Calculated properties

When Ag_Ni in a-Ni$_{50}$Ta$_{50}$ (site-averaged) is calculated with r2SCAN (remark: this method missed its lab check; a learned potential made the glass; only 2 sites gave a value; sites were chosen for an easy hop of the host's atom), the activation energy of the vacancy hop relative to Ni's own (barrier difference less binding) is -0.32 eV.
We ran r2SCAN on Au_Ni in a-Ni$_{50}$Ta$_{50}$ (site-averaged) (remark: this method missed its lab check; a learned potential made the glass; only 2 sites gave a value; sites were chosen for an easy hop of the host's atom) and found that its activation energy of the vacancy hop relative to Ni's own (barrier difference less binding) is -0.22 eV.